[r2SCAN meta-GGA] cubic Ba6Na2Ni (Fm-3m, #225): shear modulus μ = 5 GPa, tensile modulus = 12 GPa
[r2SCAN meta-GGA] cubic Hf3OTa (Pm-3m, #221), (100) face: surface energy per unit area = 1.95 J m-2